Calculated properties

non-crystalline CaMgSi2O6, one N2 molecule, at one cell's lowest site, centred 2.26 Å from the nearest atom of the undisturbed glass, closest contact N to O 2.43 Å by r2SCAN on r2SCAN+rVV10 geometries (remark: not checked against measurements; a learned potential made the glass) → solution energy (from the free gas, negative if bound) 0.79 eV